{"compound": "CCHCHCH(C)O(a) → CHCHC(a) + CCHO(a) on the iridium (211) surface", "method": "RPBE//rev-vdW-DF2", "remark": "not checked against measurements", "reaction energy (each species adsorbed separately) [eV]": -0.77}
{"compound": "Rh(111): cyclo[CCHCH2CHCHCHCH2CH]* → cyclo[CCCH2CHCHCHCH2CH]* + H*", "method": "rev-vdW-DF2", "remark": "not checked against measurements", "reaction energy (each species adsorbed separately) [eV]": -0.12}
{"compound": "the reaction Ru(acac)(CO)* → Ru(acac)* + CO* on Ru(0001)", "system": "acac: acetylacetonate", "method": "r2SCAN+rVV10//rev-vdW-DF2", "remark": "this method puts whole depositions too far uphill", "reaction energy (each species adsorbed separately) [eV]": 0.18}
{"compound": "the reaction Ru(C6H6)* → Ru* + C6H6* on Al-terminated RuAl(100)", "method": "optB88-vdW//rev-vdW-DF2", "remark": "this method puts whole depositions too far uphill", "reaction energy (each species adsorbed separately) [eV]": 1.01}
{"compound": "Rh(CH2CHCH2)(CO)* → Rh(CH2CHCH2)* + CO* on Al/Rh-terminated RhAl(110)", "method": "RPBE//rev-vdW-DF2", "remark": "this method puts whole depositions too far uphill", "reaction energy (each species adsorbed separately) [eV]": 0.20}
{"compound": "the reaction SiF* → F* + Si* on Si-terminated MnP-type RhSi(011) (axes b < a < c)", "method": "r2SCAN+rVV10//rev-vdW-DF2", "remark": "not checked against measurements", "reaction energy (each species adsorbed separately) [eV]": -0.34}
{"compound": "hydroxylated monoclinic HfO2(-111), with 2.3 terminal OH and 2.3 bridging OH per nm²", "system": "reaction O-Hf(NEtMe)3* → O-HfH(NEtMe)2* + MeN=CHMe (β-hydride elimination; following O-H* + Hf(NEtMe)4 → O-Hf(NEtMe)3* + HNEtMe; the grafted Hf is bonded to two O of the surface), 1.31 nm² cell", "method": "ωB97M-V//r2SCAN+rVV10", "remark": "not checked against measurements", "reaction energy (to the separated products) [eV]": 2.17, "reaction energy (to the separated products, at the best site found) [eV]": 2.02, "reaction energy (to the adsorbed products, before desorption) [eV]": 1.68, "desorption energy of the gaseous product [eV]": 0.49}
{"compound": "the reaction CHC(C)CH* → CHCC* + CH* on Mo(111)", "method": "r2SCAN+rVV10//rev-vdW-DF2", "remark": "not checked against measurements", "reaction energy (each species adsorbed separately) [eV]": -0.29}